Calculated properties

Q: What does HSE06 + spin-orbit coupling give for In0.875Al0.125Sb/In0.125Al0.1875Ga0.6875Sb, (001) orientation, at the in-plane lattice constant of In0.5625Al0.4375Sb?
A: The electron barrier from the first layer into the second is -0.031 eV, the hole barrier from the first layer into the second is -0.036 eV, the calculated first layer's gap is 0.336 eV and the calculated second layer's gap is 0.268 eV.

Task: estimate the r²SCAN result for amorphous La0.7B0.3O1.09N0.27 on 4H-SiC (remark: a learned potential made the glass).
Answer: insulator density 5.393 g/cm³ and insulator's optical permittivity 4.096

Q: What does r²SCAN give for Sn4As3/AlN(0001)?
A: The interface energy is 1.53 J/m².

Task: estimate the r²SCAN with HSE06 band edges result for VNi3/c-BN(001) (remark: this method failed its lab check).
Answer: electron barrier 3.84 eV and hole barrier 1.94 eV

Q: What does r²SCAN give for BYO3 on a GaN substrate (remark: a learned potential made the glass)?
A: The insulator density is 3.868 g/cm³ and the insulator's optical permittivity is 3.096.

Task: estimate the HSE06 result for yttrium substitution for nickel at the NiSi(001)/Si(001) interface (1.12×10¹⁴ per cm²) (remark: another sort of site lies lower; an idealized interface; the same calculation in r2SCAN failed its lab check).
Answer: electron barrier 0.62 eV and hole barrier 0.53 eV

Q: What does r²SCAN give for Nb/H-terminated diamond(110)?
A: The interface energy is 1.38 J/m².

Q: What does r²SCAN+rVV10 give for the AuZn(110) (Pm-3m)/WS2(0001) (P63/mmc) interface (remark: this method failed a lab check: work of separation)?
A: The work of separation is 0.46 J/m².

Q: What does r²SCAN with HSE06 band edges give for WIr on CdSe(10-10) (remark: this method failed its lab check)?
A: The electron barrier is -0.31 eV and the hole barrier is 1.73 eV.

Q: What does r²SCAN with hybrid band edges give for amorphous Zn0.8Mg0.2O1 on GaN (remark: a learned potential made the glass; this method failed a lab check: barrier for electrons)?
A: The electron barrier is -0.431 eV.

Task: estimate the r²SCAN+rVV10 result for the Sn(100) (I41/amd)/InGaAs2(100) (P-4m2) [zincblende (110)] interface (remark: this method failed a lab check: work of separation).
Answer: work of separation 0.71 J/m²

Task: estimate the r²SCAN with HSE06 band edges result for AuSn/CdS(10-10) (remark: this method failed its lab check).
Answer: electron barrier 0.32 eV and hole barrier 1.84 eV